{"formula": "amorphous SiO2 with a surface OH concentration of 4.1 per nm²", "case": "reaction O-H* + Si(OMe)4 → O-Si(OMe)3* + MeOH (first ligand exchange), periodic surface cell, 1.45 nm²", "xc": "ωB97M-V//r2SCAN+rVV10 with a CCSD(T) cluster correction", "remark": "r2SCAN+rVV10 missed its lab check on barriers; a higher saddle may lie on the way; one patch of a glass that a learned potential made", "activation energy with respect to the adsorbed reactant [eV]": 1.52, "TS energy vs. separated reactants [eV]": 0.24, "reverse barrier height with respect to the products in their adsorbed state [eV]": 1.14}
{"formula": "dissociation of adsorbed CH3CHO into adsorbed CH3CO and H on Ru(0001)", "xc": "rev-vdW-DF2", "remark": "not checked against measurements", "ΔE_r (each adsorbed species calculated separately) [eV]": -0.56}
{"formula": "5-layer stack of WSe2 in AbA BaB CbC BcB CbC stacking", "case": "stacking notation starts at the bottom, capitals mark anions", "xc": "rev-vdW-DF2", "remark": "not checked against measurements", "lattice parameter fixed to that of the isolated monolayer [angstrom]": 3.299, "interlayer binding energy per interface [meV/Å²]": 22.95, "electrostatic potential of the top vacuum region relative to the bottom one [mV]": 53.2, "vertical 2D polarization (up is positive) [pC/m]": 0.471}
{"formula": "amorphous-phase InGaZnO4", "case": "In atom (bonded to 6 O at 2.11 to 2.49 Å), sample 1, generated by quenching, no defect introduced", "xc": "r2SCAN with semicore states", "remark": "such values missed their lab check, which had only other elements; a learned potential made the glass; the sign means little, as η is near 1", "QCC C_Q for In-115 [MHz]": 180}
{"formula": "H-free amorphous silicon oxycarbide with 9 at.% C (Si42C10O64 model)", "case": "reaction Si-O + NH3 → Si-NH2 + H-O of one molecule with one Si-O bond, at a typical Si–O–Si linkage of 129°, breaking bond 1.66 Å, target Si bonded to 3 O and 1 C, leaving O to 2 Si", "xc": "r2SCAN+rVV10", "remark": "the glass is a bond-switching model", "ΔZPE‡ relative to the separated gas molecule and glass host [eV]": 0.09, "ΔZPE of reaction (vs. free molecule + bare glass) [eV]": 0.10}
{"formula": "cobalt monosilicide", "sg": "P2_13", "case": "isolated 0.51 nm thick (111) slab, 8-atomic-layer slab, asymmetrically terminated, top ending in Co and truncated 0.71 Å above the next Si layer, 300 K, J ∥ [1-21]", "xc": "RPBE on rescaled r2SCAN geometries", "remark": "not checked against measurements; a lower magnetic state may have been missed; functionals differ widely on its moments", "ballistic electrical conductance per unit transverse length [G₀/nm]": 2.09, "ballistic conductance per unit area [×10¹⁵ S/m²]": 0.316, "per-area ballistic conductance ratio (G/A)/(G/A)_bulk": 4.14, "CRTA conductivity divided by the bulk value at identical τ": 3.87, "percentage of ballistic conductance carried by majority-spin electrons [%]": 50}
{"formula": "amorphous oxide with a metal composition of In:Ga:Zn = 10:1:1", "case": "O atom (bonded to 4 In at 2.16 to 2.27 Å), sample 1, generated by quenching, no defect introduced", "xc": "HSE06 on r2SCAN geometries", "remark": "such values missed their lab check; a learned potential made the glass; the sign means little, as η is near 1", "¹⁷O quadrupole coupling C_Q (eQV_zz/h) [MHz]": 2.94}
{"formula": "gas-phase dissociation Ta(OMe)2⁺ → Ta(OMe)⁺ + OCH3", "xc": "ωB97M-V//ωB97X-D3(BJ)", "remark": "not checked against measurements; a ground state's spin is unsure", "energy change on dissociation at 0 K [eV]": 5.36}